At the ωB97X-D3(BJ) level, gaseous AlMe3(AsH3)⁺ (doublet, cation of: (arsine)trimethylaluminium) shows a θ_max(C–Al–C) of 138 degrees.